Simulation summary

Calculations on interstitial C near the polar-face SiO2/4H-SiC interfaces, model 3 (1.5 Å into the 4H-SiC from interface 1, the Si face, (0001), of 4H-SiC against SiO2, bonded to 2 C + 1 Si at charge +2, bonded to 1 C + 3 Si at charge -2) with HISS (remark: one site in one model; the defect moves or rebonds away from this site; its depth differs with its charge; the same calculation in HSE06 missed its lab check) yield a disproportionation energy U_eff for 2 D^q → D^(q+1) + D^(q−1), q = +1 of 1.00 eV and a disproportionation energy U_eff for 2 D^q → D^(q+1) + D^(q−1), q = 0 of 1.45 eV. With HSE06, we obtain for N on O's site in amorphous InGaZnO4 (mean over sites) (remark: a learned potential made the glass; not checked against measurements, and a related check on crystals missed; a single hole may be bound too weakly) an effective Hubbard correlation energy U of the defect of 0.14 eV. With HSE06, we obtain for H_i near Al2O3/In-terminated InP(001) (6.1 Å into the InP from interface 2, the lower cation-terminated (001) face of InP against Al2O3, bonded to 1 P at charge +1, bonded to 1 In at charge -1) (remark: one site in one model; its depth differs with its charge; this method missed its lab check) a disproportionation energy U_eff for 2 D^q → D^(q+1) + D^(q−1), q = 0 of -0.44 eV. Calculations on interstitial hydrogen close to the interface between Al2SiO5 and GaN(0001) (Ga-face (0001) GaN/amorphous Al2SiO5 interface 1, 5.0 Å on the a-Al2SiO5 side, bonded to 1 O in charge state +1, to 1 Si in charge state -1) with r²SCAN (remark: one site in one model; the H stays a proton, with its electrons on the stack's own atoms; the same calculation in HSE06 missed its lab check) yield a disproportionation energy U_eff for 2 D^q → D^(q+1) + D^(q−1), q = 0 of -4.00 eV. Calculations on interstitial oxygen near the interface between amorphous HfO2 and the underlying amorphous In2O3 (layer: amorphous HfO2, distance from interface 2: 0.3 Å, bonded atoms: 1 Hf + 2 O (charge +2), 3 Hf (charge -2)) with r²SCAN (remark: one site in one model; not converged with the cell's size; its depth differs with its charge; the same calculation in HSE06 missed its lab check) yield a disproportionation energy U_eff for 2 D^q → D^(q+1) + D^(q−1), q = 0 of 1.51 eV. Calculations on interstitial H near the interface of amorphous HfO2 on monolayer WS2 (0.4 Å into the monolayer WS2 from interface 2, bonded to 1 O at charge +1, bonded to 1 Hf at charge -1) with HISS (remark: one site in one model; the same calculation in HSE06 missed its lab check) yield a disproportionation energy U_eff for 2 D^q → D^(q+1) + D^(q−1), q = 0 of -3.16 eV. With HSE06, we obtain for substitutional N on the Si site near the Si(001) surface covered with SiO2 (Si side of interface 1, 8.9 Å in, site bound to 4 Si) (remark: one site in one model; this method missed its lab check) a disproportionation energy U_eff for 2 D^q → D^(q+1) + D^(q−1), q = 0 of 0.48 eV. Calculations on an Al vacancy near the interface of pseudomorphic Al0.25Ga0.75N on GaN(0001) (1.6 Å into the Al0.25Ga0.75N from interface 1, the Ga face, (0001), of GaN against Al0.25Ga0.75N, at a site bonded to 4 N) with r²SCAN (remark: one site in one model; the defect moves or rebonds away from this site; the same calculation in HSE06 missed its lab check) yield a disproportionation energy U_eff for 2 D^q → D^(q+1) + D^(q−1), q = +3 of 0.69 eV. With HISS, we obtain for Co on Si's site near the interface of pseudomorphic Si0.75Ge0.25 on Si(001) (in Si0.75Ge0.25, 2.1 Å from interface 1, bonded to 4 Si atoms) (remark: one site in one model; not converged with the cell's size) a disproportionation energy U_eff for 2 D^q → D^(q+1) + D^(q−1), q = 0 of 0.73 eV. Calculations on interstitial hydrogen close to the interface between SiO2 and GaN(1-100) (distance to interface 1 = 3.3 Å, in a-SiO2, CN(O) = 1 at q = +1, CN(Si) = 1 at q = -1) with r²SCAN (remark: one site in one model; its depth differs with its charge; the same calculation in HSE06 missed its lab check) yield a disproportionation energy U_eff for 2 D^q → D^(q+1) + D^(q−1), q = 0 of -3.16 eV. Calculations on N on O's site near the interface of amorphous Al2O3 on amorphous InGa3Zn2O8 (0.2 Å into the amorphous InGa3Zn2O8 from interface 1, at a site bonded to 1 Al + 1 Ga + 1 Zn) with HSE06 (remark: one site in one model; includes a wider rearrangement of the stack; not converged with the cell's size; this method missed its lab check) yield a disproportionation energy U_eff for 2 D^q → D^(q+1) + D^(q−1), q = +1 of -0.26 eV.